compound  case  method  remark  flat-lying to heaped or upright conversion energy [eV]
a 6-atom Al cluster on monolayer MoTe2  unreacted with the surface  rev-vdW-DF2  the same calculation in r2SCAN+rVV10 missed its lab check  -0.61